Computed values

When MgHfPd2Bi2 (space group I-42d) is calculated with DFT (r2SCAN), the V/N is 22 Å³/atom.
When Mo3Mn3N (space group Fd-3m) is calculated with DFT (r2SCAN), the V/N is 13 Å³/atom.
We ran DFT (r2SCAN) on Ti3Mo2Pd (space group P4/mmm) and found that its V/N is 16 Å³/atom.
We ran r²SCAN+rVV10 on Cs2TlBaBr6 (space group P21/c) and found that its V/N is 41 Å³/atom.